DFT results

- L12 Ag3In: revPBE mean Fermi velocity 11.64 10⁵ m/s
- ZrCl (zirconium monochloride) (R-3m): LDA (VWN) mean Fermi velocity 2.376 10⁵ m/s
- GaAlNSb (R3m): PBE (remark: doubtful) mean Fermi velocity 4.971 10⁵ m/s
- PbSiPAs (R3m): LDA mean Fermi velocity 10.77 10⁵ m/s
- LaY (P3m1), +2.25% shear strain between [1-100] and [11-20]: PBE (remark: doubtful) mean Fermi velocity 2.234 10⁵ m/s
- AgIn (P3m1), +1.6% uniaxial strain along [0001], other dimensions held: PBEsol mean Fermi velocity 9.279 10⁵ m/s, energy relative to the unstrained cell 1.640 meV/atom, uniaxial stress, positive in tension 1.545 GPa
- Nb2CN (P4/mmm), +1.5% shear strain between [001] and [110]: r2SCAN mean Fermi velocity 7.964 10⁵ m/s, energy relative to the unstrained cell 1.073 meV/atom, shear stress 2.137 GPa
- PtCoOSe (R3m), +2.25% uniaxial strain along [1-100], other dimensions held: PBE mean Fermi velocity 3.085 10⁵ m/s, energy relative to the unstrained cell 3.331 meV/atom, uniaxial stress, positive in tension 3.519 GPa
- TlGaSb2 (P4/mmm): PBEsol (remark: doubtful) mean Fermi velocity 9.077 10⁵ m/s
- delafossite PdCoO2: PW91 mean Fermi velocity 4.547 10⁵ m/s
- ZrTiSi2 (Cmmm): LDA (remark: doubtful) mean Fermi velocity 3.596 10⁵ m/s
- GaAl (C2/m), +2% biaxial strain in the (001) plane: PBEsol mean Fermi velocity 13.08 10⁵ m/s, energy relative to the unstrained cell 5.534 meV/atom, mean in-plane stress, positive in tension 2.418 GPa
- AuCu3-type ScIn3: LDA (remark: doubtful) mean Fermi velocity 5.913 10⁵ m/s
- CaPd (Pm-3m), on the lattice of CaHg: LDA (remark: doubtful) mean Fermi velocity 6.505 10⁵ m/s
- FeCoPtNi (Pmmm), +0.8% uniaxial strain along [001]: PBEsol (remark: doubtful) mean Fermi velocity 3.415 10⁵ m/s, uniaxial stress, positive in tension 1.879 GPa
- Ti2PtCo (P4/mmm): RPBE (remark: doubtful) mean Fermi velocity 2.865 10⁵ m/s
- IrPt2 (Immm): WC mean Fermi velocity 3.532 10⁵ m/s
- rock-salt AgF (Fm-3m): LDA mean Fermi velocity 2.234 10⁵ m/s, elastic constant C11 109.8 GPa, elastic constant C12 90.11 GPa, elastic constant C44 -10.53 GPa
- rock-salt cobalt(II) oxide: PBE (remark: not the ground state) mean Fermi velocity 1.055 10⁵ m/s, elastic constant C12 159.2 GPa, elastic constant C44 -29.02 GPa, largest spin moment on one atom 2.543 μB; vs experiment: C12 146.99 GPa (single crystal, 298 K), C44 83 GPa (rock salt, single crystal), ordered moment 3.8 μB (for Co, bulk)
- NbP (P63/mmc), started as NiAs type: LDA (remark: doubtful) mean Fermi velocity 3.223 10⁵ m/s
- ZrTiN2 (P-6m2), -0.75% biaxial strain in the (0001) plane: LDA (remark: doubtful) mean Fermi velocity 4.442 10⁵ m/s
- InGaAs2 (R-3m), on the lattice of InGaSb2: vdW-DF-cx (remark: doubtful) mean Fermi velocity 6.243 10⁵ m/s
- CoSe (cobalt(II) selenide) (P6_3/mmc), +1% uniaxial strain along [0001]: LDA (remark: doubtful) mean Fermi velocity 3.210 10⁵ m/s
- PtFe (P-6m2): PBEsol mean Fermi velocity 4.096 10⁵ m/s, spin polarisation near the Fermi level -48.47 %, largest spin moment on one atom 2.812 μB; vs experiment: PtFe (chemically ordered): ordered moment 2.8 μB (for Fe, neutron diffraction)